Compound & Space group & Case & Functional & Order–disorder Tc (MLIP cluster expansion, rescaled to DFT) [K] & Proportion of anti-site defects at 1000 K (MLIP-based CE, DFT-scaled) [%] & Chemical ordering energy from a cluster expansion fitted to a machine-learning potential and rescaled to DFT [meV/atom] \\
\hline
Co2Ni2Zn & I4/mmm, tetragonal & pair: Co Ni & PET-OMATPES scaled to r²SCAN, in a cluster expansion on structures that the potential relaxed and DFT didn't & 1180 & 16.2 & 54 \\